[revTPSS] CuAuSn (F-43m): volume = 19.7 Å³ per atom